{"formula": "Gd8O8SSe3", "sg": "P-3m1", "xc": "SevenNet-l3i5 (machine-learned potential)", "atomic volume [Å³/atom]": 18.1}